Simulation summary

1. F6 Ir1 Sr1 (R-3): LDA+SOC largest on-site spin moment 0.267 Bohr magnetons, maximum absolute local orbital moment 0.503 Bohr magnetons
2. Gd1 O1 Si1 (C2/m): SCAN+rVV10 largest on-site spin moment 6.830 Bohr magnetons
3. CoCu2SiSe4 (I-42m): HISS (remark: not the ground state) largest on-site spin moment 2.658 Bohr magnetons
4. Mo1 S4 Te1 (P2/m), (100) in-plane biaxial strain of +1%: HSE06 largest on-site spin moment 1.893 Bohr magnetons
5. MnTe (manganese monotelluride) (Cmc2₁), (100) in-plane biaxial strain of +2.4%: DD-RSH-CAM largest on-site spin moment 4.651 Bohr magnetons; vs expt.: unstrained MnTe (NiAs type, P63/mmc): ordered moment = 5 μB (for Mn)
6. F6 O2 Rh1 (P-1), 2 GPa: HSE06+D3(BJ) (remark: doubtful: the cell isn't fully relaxed) largest on-site spin moment 1.175 Bohr magnetons
7. CsOsF₆ (caesium hexafluoroosmate(V)) (R-3m): HSE06 largest on-site spin moment 1.727 Bohr magnetons
8. CuC₄N₂H₄Cl₂ (C2/m), 6 GPa: rVV10 largest on-site spin moment 0.536 Bohr magnetons
9. Mg1 Ni2 O3 (C2/m): WC largest on-site spin moment 1.375 Bohr magnetons
10. MgCdMn4Te6 (P3m1), on the lattice of MgCdZn4Te6: MS0 largest on-site spin moment 4.474 Bohr magnetons
11. InMnVH6 (P312): HSE06 (remark: doubtful) largest on-site spin moment 2.254 Bohr magnetons
12. F6 Ni1 Zr1 (Fm-3m), (001) in-plane biaxial strain of -0.75%: AM05+U largest on-site spin moment 1.853 Bohr magnetons
13. GdNbO₄ (gadolinium orthoniobate) (I4₁/amd): GGA-PBEsol largest on-site spin moment 6.875 Bohr magnetons
14. Co1 O2 Se2 Sr2 Zn1 (P3m1), uniaxially strained by -0.5% along [11-20]: HSE06 (remark: not the ground state) largest on-site spin moment 2.464 Bohr magnetons, strain energy E_s 0.134 meV atom⁻¹, σ (uniaxial, tension positive) -0.417 GPa
15. Eu2FeH6 (Fm-3m): LC-ωPBE largest on-site spin moment 6.857 Bohr magnetons
16. I6 Mn1 Na2 Sn1 (R3): B1WC largest on-site spin moment 4.476 Bohr magnetons